DFT results

- amorphous In-Ga oxide (In:Ga = 1:5), Ga atom (bonded to 4 O at 1.81 to 1.86 Å), defect-free, quenched sample 5: DFT-r2SCAN (remark: such values missed their lab check; a learned potential made the glass; the sign means little, as η is near 1) quadrupole coupling C_Q of ⁷¹Ga -20.3 MHz, field-gradient asymmetry η 0.97
- amorphous Ga-Zn mixed oxide with a molar Ga-to-Zn ratio of 2:1, Ga atom (bonded to 4 O; 3.80 Å from the defect) at an O vacancy with one H 3.4 Å away (charge +1; as H on metal; the missing O was bonded to 2 Ga and 1 Zn; the metals nearest to the vacant site are Ga at 1.7 Å, Ga at 2.0 Å, Zn at 2.1 Å, Ga at 3.3 Å and Zn at 3.4 Å): DFT-r2SCAN (remark: such values missed their lab check; a learned potential made the glass) quadrupole coupling C_Q of ⁷¹Ga 21.9 MHz, field-gradient asymmetry η 0.71
- amorphous Ga-Zn mixed oxide with a molar Ga-to-Zn ratio of 5:1, Ga atom (bonded to 5 O; 3.54 Å from the defect) at interstitial H (charge +1; as a hydroxyl; nearest metals Ga at 2.4 Å, Ga at 2.4 Å, Ga at 2.8 Å, Zn at 2.9 Å and Ga at 3.0 Å): LAK on r2SCAN geometries (remark: such values missed their lab check; a learned potential made the glass) quadrupole coupling C_Q of ⁷¹Ga -16.2 MHz
- amorphous Ga2O3, Ga atom (bonded to 6 O at 1.87 to 2.07 Å), defect-free, quenched sample 6: DFT-r2SCAN (remark: such values missed their lab check; a learned potential made the glass) quadrupole coupling C_Q of ⁷¹Ga -11.4 MHz, field-gradient asymmetry η 0.29